Calculated properties

Crystal; Symmetry; Case; Method; Result
CrCo₂Zn₂; I4/mmm; neutral vacancy on the Cr sublattice, 25 atoms per supercell, pure elements as reference; r²SCAN; E_form 2.20 eV
Si₂₇PC₄; P1; pair in the close arrangement; GFN1-xTB (tight binding); DOS near E_F (about ±0.4 eV) 0.237 states/eV per atom
MnPt₄Co₅; P4/m; -; LDA; magnetic moment per atom 1.20 μB per atom
RuPdO₄ (100) surface; Cmmm; 9.5 Å thick layer; mBEEF; DOS near E_F (about ±0.2 eV) 0.611 states/eV per atom
ordered SrNiSn₀.₅Si₀.₇₅Ge₀.₇₅; Cm; -; LDA; DOS near E_F (about ±0.4 eV) 0.472 states/eV per atom
HgAlGa₃Sb₄Te; Pm; -; r²SCAN; volume 30.1 A^3/atom
CdZnSeTe; I212121; neutral Te vacancy (site 2 of 2), 32-atom cell, from the pure elements; PBEsol; E_form 2.61 eV
KSnH; Ama2; -; PBEsol; "transverse acoustic velocity v_T in polycrystalline form 1.674 km/s; θ_D from elastic constants 185.4 K"